gaseous BFCl, name: chlorofluoroboron / ωB97X-D3(BJ) / q_Hirshfeld(B) 0.18 e / q_Hirshfeld(F) -0.12 e / q_Hirshfeld(Cl) -0.06 e / integrated spin density on the B atom (Hirshfeld partitioning) 0.78 / integrated spin density on the F atom (Hirshfeld partitioning) 0.08 / integrated spin density on the Cl atom (Hirshfeld partitioning) 0.14
gaseous BH3(AsH3)⁺, doublet, cation of: (arsine)trihydridoboron / ωB97X-D3(BJ) / q_Hirshfeld(B) 0.08 e / minimum Hirshfeld atomic charge among terminal H atoms on the central B -0.01 e / highest Hirshfeld atomic charge of a terminal hydrogen bound to the central boron 0.12 e / Hirshfeld charge on the arsine ligand 0.69 e / integrated spin density on the B atom (Hirshfeld partitioning) 0.52 / lowest Hirshfeld spin population among terminal H ligands on the B center 0.02